Q: What does PBE+D3(BJ) give for CdSnO2 in P4mm (on the lattice of ZnSnO2)?
A: The mean nearest-neighbour distance is 2.195 Å and the ⟨d⟩ from the Cd site to its 4 NNs is 2.231 Å.

Q: What does DFT (PBEsol) give for anatase titanium dioxide in I41/amd (+1.5% biaxial strain in the (001) plane, other dimensions held)?
A: The mean nearest-neighbour distance is 1.957 Å, the minimum first-shell distance around O is 1.957 Å and the longest center-to-vertex distance in the O coordination polyhedron is 1.983 Å.

Task: estimate the DFT (PBEsol) result for trigonal Cd4TeSSe2 in P3m1 (+3% biaxial strain in the (0001) plane, other dimensions held).
Answer: mean nearest-neighbour distance 2.656 Å, minimum first-shell distance around Cd 2.554 Å and longest center-to-vertex distance in the Cd coordination polyhedron 2.853 Å

Q: What does DFT (PBE) give for orthorhombic Ba2BiTaO6 in Pmm2 (+4.5% biaxial strain in the (001) plane, other dimensions held)?
A: The mean nearest-neighbour distance is 2.147 Å, the minimum first-shell distance around Bi is 2.146 Å and the longest center-to-vertex distance in the Bi coordination polyhedron is 2.580 Å.

Task: estimate the rev-vdW-DF2 result for monoclinic Sn2Ge2SeS2Te in Pm (+1.6% uniaxial strain along [001], other dimensions held).
Answer: mean nearest-neighbour distance 2.596 Å, minimum first-shell distance around Te 2.882 Å and longest center-to-vertex distance in the Te coordination polyhedron 2.926 Å

Q: What does DFT (PBEsol) give for CrPt2CoO4 in C2/m (+1.5% biaxial strain in the (001) plane, other dimensions held)?
A: The mean nearest-neighbour distance is 1.954 Å, the minimum first-shell distance around O is 1.926 Å and the longest center-to-vertex distance in the O coordination polyhedron is 2.026 Å.

Q: What does DFT (PBE) give for a 2D form of CdI2 (cadmium iodide)?
A: The mean nearest-neighbour distance is 3.031 Å, the distance between the outermost atomic planes is 3.438 Å, the cell parameter a is 4.324 Å and the ⟨d⟩ from the Cd site to its 6 NNs is 3.031 Å.

Q: What does DFT (PBE) give for tetragonal CoPtAl2 in P4/mmm (on the lattice of CoNiAl2)?
A: The mean nearest-neighbour distance is 2.456 Å and the ⟨d⟩ from the Pt site to its 8 NNs is 2.569 Å.

Task: estimate the DFT-LDA result for rhombohedral B2NP in R3m (+2% biaxial strain in the (0001) plane, other dimensions held).
Answer: mean nearest-neighbour distance 1.690 Å, minimum first-shell distance around P 1.860 Å and longest center-to-vertex distance in the P coordination polyhedron 1.953 Å

Task: estimate the DFT (PBE) result for tetragonal CuIn4 in I4/mmm (+3% uniaxial strain along [001], other dimensions held).
Answer: mean nearest-neighbour distance 3.054 Å, minimum first-shell distance around In 2.888 Å and longest center-to-vertex distance in the In coordination polyhedron 3.504 Å

Q: What does DFT (PBE) give for orthorhombic Ni2SiGe in Pmc21 (-2.25% uniaxial strain along [010], other dimensions held)?
A: The mean nearest-neighbour distance is 2.307 Å, the minimum first-shell distance around Ge is 2.334 Å and the longest center-to-vertex distance in the Ge coordination polyhedron is 2.440 Å.

Q: What does DFT (PBE) give for rhombohedral LaYAl2O6 in R32 (+1.5% biaxial strain in the (10-10) plane, other dimensions held) (remark: doubtful: the cells may differ in a second way, such as a distortion that only some of them made, so their differences needn't come from the stated change)?
A: The mean nearest-neighbour distance is 2.016 Å, the minimum first-shell distance around La is 2.407 Å and the longest center-to-vertex distance in the La coordination polyhedron is 2.487 Å.

Q: What does DFT (PBEsol) give for tetragonal BaPtSi3 in I4mm (-1.5% uniaxial strain along [001], other dimensions held)?
A: The mean nearest-neighbour distance is 2.609 Å, the minimum first-shell distance around Si is 2.439 Å and the longest center-to-vertex distance in the Si coordination polyhedron is 2.580 Å.

Task: estimate the DFT (PBEsol) result for polar orthorhombic hafnia in Pca21 (+2.4% biaxial strain in the (010) plane, other dimensions held).
Answer: mean nearest-neighbour distance 2.063 Å, minimum first-shell distance around O 2.035 Å and longest center-to-vertex distance in the O coordination polyhedron 2.345 Å

Q: What does DFT (PBEsol) give for cubic PbTiO3 (PTO) in Pm-3m (on the lattice of PbHfO3)?
A: The mean nearest-neighbour distance is 2.224 Å and the ⟨d⟩ from the Ti site to its 6 NNs is 2.054 Å.

Q: What does DFT (PBEsol) give for rhombohedral Cd5SSe4 in R3m (on the lattice of Hg5SSe4)?
A: The mean nearest-neighbour distance is 2.625 Å and the ⟨d⟩ from the Cd site to its 4 NNs is 2.640 Å.

Q: What does DFT (PBEsol) give for rhombohedral SnSSe in R3m (+1.6% uniaxial strain along [1-100], other dimensions held)?
A: The mean nearest-neighbour distance is 2.625 Å, the minimum first-shell distance around Sn is 2.576 Å and the longest center-to-vertex distance in the Sn coordination polyhedron is 2.716 Å.

Q: What does DFT (PBEsol) give for Ge5SSe2Te2 in Cm (-4.5% biaxial strain in the (001) plane, other dimensions held)?
A: The mean nearest-neighbour distance is 2.666 Å, the minimum first-shell distance around Ge is 2.557 Å and the longest center-to-vertex distance in the Ge coordination polyhedron is 2.915 Å.

Task: estimate the DFT (PBEsol) result for tetragonal SnHfO4 in I41/a (on the lattice of SnGeO4).
Answer: mean nearest-neighbour distance 1.966 Å and ⟨d⟩ from the Hf site to its 4 NNs 2.047 Å

Task: estimate the r2SCAN meta-GGA result for hexagonal TaWNi6 in P-6m2 (-2.4% biaxial strain in the (0001) plane, other dimensions held).
Answer: mean nearest-neighbour distance 2.442 Å, minimum first-shell distance around Ni 2.413 Å and longest center-to-vertex distance in the Ni coordination polyhedron 2.585 Å

Task: estimate the r2SCAN meta-GGA result for orthorhombic In2AlPAs2 in Imm2 (+3% shear strain between [010] and [001]).
Answer: mean nearest-neighbour distance 2.480 Å, minimum first-shell distance around As 2.436 Å and longest center-to-vertex distance in the As coordination polyhedron 2.651 Å

Q: What does r2SCAN meta-GGA give for orthorhombic Ag5AuSn2 in Pmm2 (on the lattice of Ag5CuSn2)?
A: The mean nearest-neighbour distance is 2.896 Å and the ⟨d⟩ from the Au site to its 12 NNs is 2.951 Å.

Q: What does DFT (PBE) give for Sr2FeNiO6 in P4/mmm (+2.25% shear strain between [001] and [100])?
A: The mean nearest-neighbour distance is 2.055 Å, the minimum first-shell distance around Ni is 1.927 Å and the longest center-to-vertex distance in the Ni coordination polyhedron is 1.942 Å.

Task: estimate the DFT (PBE) result for L21 Ni2CuSn (+2.4% uniaxial strain along [111], other dimensions held).
Answer: mean nearest-neighbour distance 2.599 Å, minimum first-shell distance around Cu 2.596 Å and longest center-to-vertex distance in the Cu coordination polyhedron 2.674 Å

Task: estimate the DFT (PBEsol) result for orthorhombic Au2PbP2 in Cmcm (+1.5% biaxial strain in the (001) plane, other dimensions held).
Answer: mean nearest-neighbour distance 2.412 Å, minimum first-shell distance around Pb 2.918 Å and longest center-to-vertex distance in the Pb coordination polyhedron 3.299 Å

Task: estimate the r2SCAN meta-GGA result for orthorhombic TiV2NbSi8 in Pmm2 (+2% biaxial strain in the (001) plane, other dimensions held).
Answer: mean nearest-neighbour distance 2.513 Å, minimum first-shell distance around Si 2.405 Å and longest center-to-vertex distance in the Si coordination polyhedron 3.035 Å

Task: estimate the DFT (PBE) result for MnFePtPd9 in P3m1 (on the lattice of MnFePtNi9).
Answer: mean nearest-neighbour distance 2.514 Å and ⟨d⟩ from the Pd site to its 12 NNs 2.542 Å

Q: What does DFT (PBE) give for NbWCN in Pmm2 (+2.25% shear strain between [010] and [001])?
A: The mean nearest-neighbour distance is 2.194 Å, the minimum first-shell distance around Nb is 2.238 Å and the longest center-to-vertex distance in the Nb coordination polyhedron is 2.260 Å.

Task: estimate the DFT (PBE) result for tetragonal HfZrGe2O8 in I-4 (-2.25% biaxial strain in the (001) plane, other dimensions held).
Answer: mean nearest-neighbour distance 1.837 Å, minimum first-shell distance around O 1.782 Å and longest center-to-vertex distance in the O coordination polyhedron 1.784 Å

Task: estimate the PBE+D3(BJ) result for monoclinic In2Sb2SeTe5 in Cm (on the lattice of Bi2Sb2SeTe5).
Answer: mean nearest-neighbour distance 2.854 Å and ⟨d⟩ from the In site to its 5 NNs 2.965 Å

Task: estimate the rev-vdW-DF2 result for monoclinic SnGe3SSe3 in Pm (+3.6% uniaxial strain along [010], other dimensions held).
Answer: mean nearest-neighbour distance 2.571 Å, minimum first-shell distance around Ge 2.402 Å and longest center-to-vertex distance in the Ge coordination polyhedron 2.646 Å

Task: estimate the DFT (PBEsol) result for rhombohedral YAlO3 (yttrium orthoaluminate) in R-3c (+3.38% shear strain between [0001] and [1-100]).
Answer: mean nearest-neighbour distance 1.950 Å, minimum first-shell distance around Y 2.226 Å and longest center-to-vertex distance in the Y coordination polyhedron 2.242 Å